First-principles data

Compound	Case	Functional	Remark	Reaction enthalpy at 298 K [eV]
the reaction Ir(EtCp)(chd)(g) + 69/2 H2O2(g) → Ir(s) + 13 CO2(g) + 43 H2O(g)	chd: 1,3-cyclohexadiene	ωB97M(2) with measured sublimation enthalpies	the same calculation in ωB97M-V missed its lab check	-113.71
the reaction TiCl4(g) + 4 SiH4(g) → TiSi2(s) + 2 SiCl2(g) + 8 H2(g)	-	CCSD(T) with measured sublimation enthalpies and rev-vdW-DF2's formation energy of the solid	-	1.89
reaction Ni(iPr-dad)2(g) + 25/2 AlH(CH3)2(g) → NiAl(s) + 23/2 AlH2(CH3)(g) + 17/2 CH3CCH(g) + 4 HCN(g) + 12 H2(g)	iPr-dad: 1,4-diisopropyl-1,4-diazabutadiene	ωB97M-V with measured sublimation enthalpies and rev-vdW-DF2's formation energy of the solid	this method missed its lab check	29.00
reaction MoBr4(g) + 2 H2O(g) → Mo(s) + O2(g) + 4 HBr(g)	-	ωB97M-V with measured sublimation enthalpies	this method missed its lab check	4.63
the reaction 31 NiCp2(g) + 12 SiHCl3(g) + 167 H2(g) → Ni31Si12(s) + 155 C2H4(g) + 36 HCl(g)	-	ωB97M(2) with measured sublimation enthalpies and rev-vdW-DF2's formation energy of the solid	the same calculation in ωB97M-V missed its lab check	9.00
reaction Ni(tmeda)Cl2(g) + 2 SiH2Cl2(g) → NiSi(s) + tmeda(g) + SiCl2(g) + 4 HCl(g)	tmeda: tetramethylethylenediamine	ωB97M(2) with measured sublimation enthalpies and rev-vdW-DF2's formation energy of the solid	the same calculation in ωB97M-V missed its lab check	3.34
reaction Ni(iPr-dad)2(g) + Si2H6(g) → NiSi2(s) + iPr-dad(g) + CH3CHCH2(g) + CH2CCH2(g) + 2 HCN(g) + 5 H2(g)	iPr-dad: 1,4-diisopropyl-1,4-diazabutadiene	ωB97M(2) with measured sublimation enthalpies and rev-vdW-DF2's formation energy of the solid	the same calculation in ωB97M-V missed its lab check	3.74
reaction Ru(acac)3(g) + SiCl4(g) + 25/2 H2(g) → RuSi(s) + 15/2 C2H4(g) + 4 HCl(g) + 6 H2O(g)	acac: acetylacetonate	ωB97M(2) with measured sublimation enthalpies and rev-vdW-DF2's formation energy of the solid	the same calculation in ωB97M-V missed its lab check	2.16
reaction Co(EtCp)2(g) + 2 Al(CH3)2Cl(g) + 11/2 H2(g) → CoAl(s) + Al(CH3)Cl2(g) + 7 C2H4(g) + 2 CH3(g) + CH4(g)	-	ωB97M(2) with measured sublimation enthalpies and rev-vdW-DF2's formation energy of the solid	the same calculation in ωB97M-V missed its lab check	5.28
MoSi₂(s) formation via Mo(C₆H₆)₂(g) + 4 SiHCl₃(g) → MoSi₂(s) + 2 C₆H₆(g) + 2 SiCl₄(g) + 4 HCl(g)	-	ωB97M(2) with measured sublimation enthalpies and rev-vdW-DF2's formation energy of the solid	the same calculation in ωB97M-V missed its lab check	0.21
reaction Ru(tmm)(CO)3(g) + 4 HCOOH(g) → Ru(s) + 11 CO(g) + 7 H2(g)	tmm: trimethylenemethane	ωB97M(2) with measured sublimation enthalpies	the same calculation in ωB97M-V missed its lab check	7.66
the reaction 13/4 [AlCl3]2(g) + TiI4(g) + 13/2 H2(g) → Al3Ti(s) + 13/4 AlCl2I(g) + 1/4 AlI3(g) + 13 HCl(g)	-	ωB97M-V with measured sublimation enthalpies and rev-vdW-DF2's formation energy of the solid	this method missed its lab check	15.79